Computed values

* Sr2PtZn4Ge3 (P-4m2): DFT-r2SCAN resistivity times mean free path along worst axis 37.1 ×10⁻¹⁶ Ω m²
* TaNb2W (P4/mmm): DFT-r2SCAN resistivity times mean free path along worst axis 5.60 ×10⁻¹⁶ Ω m²
* Sc2Fe2C3 (C2/m): DFT-r2SCAN resistivity times mean free path along worst axis 78.0 ×10⁻¹⁶ Ω m²
* SrPt2Zn2 (I4/mmm): DFT-r2SCAN resistivity times mean free path along worst axis 24.9 ×10⁻¹⁶ Ω m²